Q: What does DFT-PBEsol give for neutral v_Al (site 2 of 3) in monoclinic Ti3CuAl2 (P2/m, No. 10) (24-atom host supercell)?
A: The density of electronic states g(E) within roughly 0.4 eV on either side of the Fermi level is 1.063 states/eV per atom.

Task: estimate the AM05 result for Ni_Mn in L21 MnRh2Al (on 1 of 8 sublattice sites).
Answer: density of electronic states g(E) within roughly 0.4 eV on either side of the Fermi level 0.621 states/eV per atom, spin polarization near the Fermi level 57.00 %, net spin magnetisation per cell 30.61 μB and maximum local spin moment 3.413 μB

Q: What does r2SCAN+D3(BJ) give for monoclinic Sn2Se3Te (Cc, No. 9)?
A: The density of electronic states g(E) within roughly 0.4 eV on either side of the Fermi level is 0.313 states/eV per atom.

Q: What does optB88-vdW give for neutral v_Y (next to 2 B and 4 Se) in tetragonal Y5BSe4 (I4/m, No. 87) (40-atom host supercell)?
A: The density of electronic states g(E) within roughly 0.4 eV on either side of the Fermi level is 0.313 states/eV per atom.

Task: estimate the DFT-PBEsol result for cubic RhPdNiAl (F-43m, No. 216).
Answer: density of electronic states g(E) within roughly 0.4 eV on either side of the Fermi level 1.171 states/eV per atom, spin polarization near the Fermi level -42.87 % and maximum local spin moment 0.588 μB

Q: What does DFT-r2SCAN give for rhombohedral Ag5Cu3 (R-3m, No. 166)?
A: The density of electronic states g(E) within roughly 0.4 eV on either side of the Fermi level is 0.272 states/eV per atom.

Task: estimate the DFT-PBEsol result for hexagonal NbN (P-62m, No. 189).
Answer: density of electronic states g(E) within roughly 0.4 eV on either side of the Fermi level 0.162 states/eV per atom

Task: estimate the HISS result for Cu_Au (next to 11 Au and 1 Ir) in tetragonal IrAu8 (I4/mmm, No. 139) (with 12.5% copper).
Answer: density of electronic states g(E) within roughly 0.4 eV on either side of the Fermi level 0.359 states/eV per atom

Q: What does mBEEF give for Mn_Mg (next to 5 Au, 3 In and 6 Mg) in rhombohedral Mg4Au3In (R-3m, No. 166) (with 25% manganese)?
A: The density of electronic states g(E) within roughly 0.4 eV on either side of the Fermi level is 0.320 states/eV per atom, the spin polarization near the Fermi level is -14.03 %, the net spin magnetisation per cell is 4.125 μB and the maximum local spin moment is 4.115 μB.

Task: estimate the MGGAC result for AlB2-type YSi2.
Answer: density of electronic states g(E) within roughly 0.4 eV on either side of the Fermi level 0.521 states/eV per atom

Task: estimate the DFT-PBEsol result for neutral He_i in cubic AuInSn (F-43m, No. 216) (24-atom host supercell) (remark: doubtful).
Answer: density of electronic states g(E) within roughly 0.4 eV on either side of the Fermi level 0.310 states/eV per atom

Q: What does DFT-PBEsol give for a neutral Al-on-Cu antisite (7-fold site) in ScCu9Al2 (C2/m) (36-atom cell)?
A: The density of electronic states g(E) within roughly 0.4 eV on either side of the Fermi level is 0.448 states/eV per atom.

Q: What does vdW-DF3-opt1 give for Sn_Al (site 1 of 2) in tetragonal TiNbAl2 (I-4m2, No. 119) (on 1 of 18 sublattice sites)?
A: The density of electronic states g(E) within roughly 0.4 eV on either side of the Fermi level is 0.681 states/eV per atom.

Q: What does v2-sregTM give for Pd_Pt in cubic PtAg3 (Pm-3m, No. 221) (on 1 of 8 sublattice sites)?
A: The density of electronic states g(E) within roughly 0.4 eV on either side of the Fermi level is 0.317 states/eV per atom.

Q: What does r2SCAN+D3(BJ)-ATM+SOC give for neutral v_C (site 6 of 8) in monoclinic Zr3Ta5C8 (Cm, No. 8) (48-atom host supercell)?
A: The density of electronic states g(E) within roughly 0.4 eV on either side of the Fermi level is 0.256 states/eV per atom.

Q: What does HSE12s give for Hf_Cu in LTO La2CuO4 (on 1 of 4 sublattice sites)?
A: The density of electronic states g(E) within roughly 0.4 eV on either side of the Fermi level is 0.089 states/eV per atom.